Calculations on Bi₅GaSe₄Te₅ (space group P3m1, No. 156) with r²SCAN (remark: doubtful: it includes the strain energy of another functional's geometry) yield an E_form of -0.30 eV/atom. With GGA-PBE, we obtain for PbSnPBi (space group R3m, No. 160) a lattice constant a of 4.885 Å, a cell length c of 20.26 Å, a crystallographic density Dx of 6.731 g/cm³, an average nearest-neighbor distance of 2.809 Å, a smallest first-neighbour distance of tin of 2.824 Å and a longest Sn bond length in the first coordination shell of 3.046 Å.